Calculated properties

1. Ti substituting for Al at the coincidence interface of Al3Sc(111) with Ti-terminated TiN(111), substituting for Al 3.6 Å from the interface plane, one solute atom per 0.87 nm², matched at 1:4 surface cells, rotated by 0°, TiN strained by -3.4% and -3.4%: r2SCAN (remark: not checked against measurements; an idealized interface, with no sites tried inside the TiN) bulk-to-segregation-site energy difference for the solute, substitutional in bulk Al3Sc as reference (negative = exothermic segregation) -0.05 eV
2. NbN (Fm-3m), under a constant hydrostatic tension of 2 GPa, in tension along [111], other stresses relaxed, stress and strain counted from the hydrostatic state: r2SCAN (remark: in r2SCAN the structure is unstable, or nearly so, even before it's strained) H(ε = 15%) − H(ε = 0) in tension 124.5 meV atom⁻¹, H(ε = 17.5%) − H(ε = 0) in tension 167.4 meV atom⁻¹, H(ε = 20%) − H(ε = 0) in tension 220.8 meV atom⁻¹, H(ε = 22.5%) − H(ε = 0) in tension 285.4 meV atom⁻¹, H(ε = 25%) − H(ε = 0) in tension 361.4 meV atom⁻¹, H(ε = 27.5%) − H(ε = 0) in tension 448.3 meV atom⁻¹
3. silicon (111) surface, initially bare with a (2×2) adatom and rest-atom structure, with 15.6 × 10¹⁴ Cl atoms/cm² adsorbed, removal of one surface atom as SiCl3(g), 1.53 nm² cell: HSE06//r2SCAN+rVV10 (remark: not checked against measurements; a rebuilt layer, which a real surface needn't reach; an upper bound) ΔE_rem (minimum over sites found, any ligands supplied by the surface) 1.52 eV
4. otherwise uncovered (10-10) surface of InN, reaction AlCl3(g) + NH2* → NH(AlCl2)* + HCl(g) (exchange with a surface group; the two bonds swap partners) at a surface In atom, a neighbouring N bears H, 1.61 nm² cell: rev-vdW-DF2//r2SCAN+rVV10 (remark: not checked against measurements; a higher saddle may lie on the way; other bonds change too; the surface rearranged as it relaxed) barrier height with respect to an intermediate 1.96 eV, relative energy of the transition state (zero = separated reactants) -1.91 eV, backward barrier from an intermediate 1.74 eV, energetic span of the reaction path, desorption included (largest rise from any state to a later one) 2.57 eV
5. gaseous MoF5(NiPr2), name: (diisopropylamido)pentafluoromolybdenum: PBE0-D3(BJ)//ωB97X-D3(BJ) (remark: not checked against measurements; the ion is at best metastable) adiabatic ionization potential 8.93 eV
6. monoclinic HfO2 (-111) surface after fluorination (18.3 × 10¹⁴ F atoms/cm²), surface Hf atom (bonded to 5 F and 3 O, and to N of the adsorbate; 1.6 Å below the adsorbate-free surface's top heavy atom) beside intact adsorbed N2H4, coverage 0.76 per nm²: r2SCAN ΔSCF on r2SCAN+rVV10 geometries (remark: its lab check passed, but had no case like this; the surface is metastable, as it has a lower form; a bond of the surface opens; less sure for a transition metal in a compound) Hf 4f7/2 core-level shift with respect to the substrate line 1.02 eV, ΔBE_initial(Hf 4f7/2) vs. substrate peak 0.69 eV, Hf 4f7/2 XPS shift due to final-state effects, measured from the substrate's own peak 0.33 eV
7. zinc blende AlN co-doped with 25% Be and 25% Sn on the cation sites, stress-free, one quasi-random Al24Be12Sn12N48 cell: r2SCAN (remark: not checked against measurements) a lattice parameter 4.424 angstrom
8. reaction AlI3* → AlI2* + I* on Al-terminated θ-CuAl2(001) precovered with 2.2 dmap per nm², 1.83 nm² cell, dmap: 1-dimethylamino-2-propoxide: r2SCAN+rVV10//rev-vdW-DF2 (remark: the same calculation in rev-vdW-DF2 missed its lab check on clean surfaces' barriers; the surface itself rearranges; any barrier to entering the layer is left out) ETS relative to the gas-phase reactant -2.04 eV